r2SCAN gives Ta2B [I4/mcm] a transport spin polarisation Pt (negative for minority spin) of 0.00 %, a lowest intraband plasma frequency over all polarization directions of 3.69 eV, a highest Drude plasma frequency along any direction of 6.03 eV, a ρλ of 12.4 10⁻¹⁶ Ω m², a ρλ figure of merit along the optimum axis of 7.6 10⁻¹⁶ Ω m² and a worst-axis ρλ product of 18.2 10⁻¹⁶ Ω m².